Task: estimate the PBEsol ΔSCF on r2SCAN+rVV10 geometries result for a C atom (bonded to H and 2 C; one of 2 alike) of intact adsorbed HfCp(NMe2)3 on bare C54-TiSi2(001) (coverage 0.64 per nm²) (remark: not checked against measurements; the thin slab distorts; the surface is metastable, as it has a lower form; partly dissociated, with a bond stretched by over 18%).
Answer: core-level C 1s binding-energy shift (relative to C bonded to H, 2 C and Hf in gaseous HfCp(NMe2)3, after adding the adsorbate-free surface's work function) -1.84 eV

Q: What does CCSD(T)//ωB97X-D3(BJ) give for dissociative electron ionisation of an isolated SiBr2I2 molecule giving neutral SiBrI2, Br⁺ and 2 outgoing electrons (remark: not checked against measurements)?
A: The Eth (thermochemical, 0 K) is 15.28 eV.

Task: estimate the harmonic transition-state theory on optB88-vdW//rev-vdW-DF2 result for cyclo[C(CH3)(SiI2)CHCHCHCH]* → MeCp* + SiI2* on Si-terminated PtSi(011) (b < a < c) (remark: the same calculation in rev-vdW-DF2 missed its lab check on barriers).
Answer: log10 of the forward rate coefficient in s⁻¹ at 200 °C -0.3, log10 of the forward rate coefficient in s⁻¹ at 300 °C 2.2, log10 of the forward rate coefficient in s⁻¹ at 400 °C 3.9 and log10 of the site-normalized backward rate constant in s⁻¹ at unit coverages, 300 °C 4.0

Q: What does r2SCAN meta-GGA give for a Zn atom (neighbours O at 1.92, 1.95 and 1.96 Å; nearest metal Ga at 2.70 Å; 1.92 Å from the defect) at an O vacancy (charge +1; the missing O was bonded to 1 In and 2 Zn; nearest metals Zn at 1.8 Å, In at 1.9 Å, Zn at 1.9 Å, Zn at 2.9 Å and In at 3.0 Å) in amorphous In-Ga-Zn-O (In:Ga:Zn = 1:1:4) (remark: not checked against measurements; a learned potential made the glass; the isotropic part lacks core polarization; this form is never the stable one in HSE06)?
A: The ⁶⁷Zn isotropic hf coupling is 38.0 MHz, the smallest-magnitude ⁶⁷Zn A-tensor principal component is 29.5 MHz, the ⁶⁷Zn hyperfine tensor eigenvalue of second-largest magnitude is 33.5 MHz and the principal ⁶⁷Zn HFCC (largest in magnitude) is 51.1 MHz.

Q: What does r2SCAN+rVV10 give for the reaction OH* + APTES → C9H22NO3Si* + H2O (APTES = (3-aminopropyl)triethoxysilane) on amorphous SiO2 with 4.1×10¹⁴ OH/cm² (in-plane cell area 1.45 nm²) (remark: not checked against measurements; one patch of a glass that a learned potential made; the slab has a lower form)?
A: The reaction energy from the separated reactants to the adsorbed products is -1.11 eV, the reaction energy from the separated reactants to the separated products is -0.18 eV and the product desorption energy is 0.93 eV.

Task: estimate the HSE06 hybrid DFT result for W_Mo in free-standing monolayer 2H-MoTe2 (remark: a lower bound, as the guest's own compounds aren't counted; not checked against measurements).
Answer: E^f(q = 0) at the Mo-rich limit, W chemical potential set by bulk bcc W 0.60 eV and E^f(q = 0) at the Te-rich limit, W chemical potential set by bulk bcc W -0.40 eV

Task: estimate the HISS result for Co in an interstitial position (Co_i) in m-hafnium(IV) oxide (N↑ − N↓ equivalent to 2 μB at q = +1 and 1 μB at q = 0, higher-lying local minimum at q = 0) (remark: the host also self-traps holes; such values missed their lab check).
Answer: emission linewidth at 0 K for hole capture by the 0 charge state 0.46 eV

Task: estimate the harmonic transition-state theory on rev-vdW-DF2 result for the reaction CCHO* → HCO* + C* on Ru(0001) (remark: this method missed its lab check on barriers).
Answer: log10 of the forward rate coefficient in s⁻¹ at 200 °C 7.3, log10 of the forward rate coefficient in s⁻¹ at 300 °C 8.3, log10 of the forward rate coefficient in s⁻¹ at 400 °C 9.0 and log10 of the site-normalized backward rate constant in s⁻¹ at unit coverages, 300 °C 7.3